First-principles data

In₂GaSb₂As (010) (Cm), 4.5 Å film
functional: DFT-PBEsol
remark: doubtful: it includes the strain energy of another functional's geometry
E_surf: 0.44 J/m²

HfTiSi4 (Amm2), (010) surface, 5.4 Å film
functional: PET-OMat-S (machine-learned potential)
E_surf: 1.91 J/m²

ferroelectric lithium niobate (112̄0), 7.8 Å film
functional: PET-OMat-S (machine-learned potential)
E_surf: 1.01 J/m²

MnGaSn (100) (P4/nmm), 4.0 Å film
functional: DFT (LDA)
E_surf: 1.33 J/m²

Sc₃AlN₄ (010) (C2/m), 4.6 Å film
functional: PET-OMAD-S (machine-learned potential)
E_surf: 3.00 J/m²

Mn₂NiAg (110) (P4/mmm), 8.1 Å film
functional: DFT-PBE
E_surf: 1.30 J/m²

rutile germanium dioxide (100) (P4₂/mnm), 6.6 Å film
functional: rigid-ion Morse (force field)
E_surf: 2.10 J/m²

Nb₃CN₂ (112̄0) (P6̄m2), 6.0 Å film
functional: MACE-MPA-0 (machine-learned potential)
E_surf: 2.16 J/m²

monoclinic Bi₂Pd (010), 6.4 Å film
functional: DFT-r2SCAN
remark: doubtful: it includes the strain energy of another functional's geometry
E_surf: 0.60 J/m²

A15 tantalum (001), 3.3 Å film
functional: revPBE
remark: doubtful: it includes the strain energy of another functional's geometry
E_surf: 2.65 J/m²
observed: Ta (bcc, Im-3m): mean surface energy = 2.8 J/m²

monoclinic InGaO₃ (100), 6.5 Å film
functional: PBEsol+D3(BJ)
remark: doubtful: it includes the strain energy of another functional's geometry
E_surf: 0.83 J/m²

TiWO₅ (100) (Pmn2₁), 5.7 Å film
functional: MACE-MPA-0 (machine-learned potential)
E_surf: 0.59 J/m²

W₅Mo (010) (Cmmm), 6.7 Å film
functional: DFT-r2SCAN
E_surf: 3.53 J/m²

Cd₂SeTe (112̄0) (P3m1), 9.1 Å film
functional: DFT (LDA)
E_surf: 0.36 J/m²

tetragonal Fe2As (P4/nmm), (100) surface, 9.2 Å film
functional: DFT-PBEsol
remark: doubtful: it includes the strain energy of another functional's geometry
E_surf: 1.75 J/m²

scandium aluminate (ScAlO₃) (R3c), (112̄0) surface, 10.1 Å film
functional: DFT-PBE
remark: doubtful: it includes the strain energy of another functional's geometry
E_surf: 1.49 J/m²

CaCd₂Sb₂ (101̄1) (P3̄m1), 10.6 Å film
functional: DFT-PBEsol
E_surf: 0.58 J/m²

W₂Mo₃ (010) (Fmmm), 4.4 Å film
functional: PET-OMat-S (machine-learned potential)
E_surf: 2.81 J/m²

OsSbSe (P21/c), (010) surface, 9.5 Å film
functional: DFT-PBE
remark: doubtful: it includes the strain energy of another functional's geometry
E_surf: 1.16 J/m²

TiMoN (I41md), (110) surface, 7.4 Å film
functional: r2SCAN+D3(BJ)
E_surf: 3.41 J/m²

PbTe (Fm-3m), (110) surface, 9.0 Å film
functional: DFT-PBE
remark: doubtful: it includes the strain energy of another functional's geometry
E_surf: 0.22 J/m²

Cu2O (Pn-3m), (111) surface, 7.5 Å film
functional: DFT (LDA)
remark: doubtful: it includes the strain energy of another functional's geometry
E_surf: 1.15 J/m²

rock-salt silver chloride (001) (Fm3̄m), 5.4 Å film
functional: WC
remark: doubtful: it includes the strain energy of another functional's geometry
E_surf: 0.17 J/m²

In₃AsSb₂ (010) (Imm2), 6.8 Å film
functional: PET-MAD-S 1.6 (machine-learned potential)
E_surf: 0.50 J/m²